- TiNbC in R-3m, #166: r²SCAN mean Bader basin volume (Ti) 12.8 Å³, mean Bader basin volume (Nb) 15.8 Å³, mean Bader basin volume (C) 12.6 Å³